Calculated properties

harmonic transition-state theory on r2SCAN+rVV10//rev-vdW-DF2 predicts that the surface reaction CCHCCO_ads → CCHC_ads + CO_ads over Ru(10-11) (remark: the same calculation in rev-vdW-DF2 missed its lab check on barriers) has a log10 of the forward rate constant in s⁻¹ (200 °C) of 9.5, a log10 of the forward rate constant in s⁻¹ (300 °C) of 10.2, a log10 of the forward rate constant in s⁻¹ (400 °C) of 10.6 and a log10 of the backward rate constant in s⁻¹ (300 °C, per site at unit coverages) of 1.2.

harmonic transition-state theory on r2SCAN+rVV10//rev-vdW-DF2 gives the reaction Mo(CH2CHCH2)Cp(CO)2* → Mo(cyclo[CCHCHCHCH])(CH2CHCH2)(CO)2* + H* on Mo(321) (remark: the same calculation in rev-vdW-DF2 missed its lab check on barriers; a lower path, on which other bonds change too, may exist; the barrier may be far too high, as the path may not begin at the reactant's lowest pose) a log10 of the forward rate constant in s⁻¹ (200 °C) of -11.3, a log10 of the forward rate constant in s⁻¹ (300 °C) of -6.8, a log10 of the forward rate constant in s⁻¹ (400 °C) of -3.7, a log10 of the backward rate constant in s⁻¹ (300 °C, per site at unit coverages) of -18.5 and a log10 of the reaction probability per collision from the gas (300 °C) of 0.0.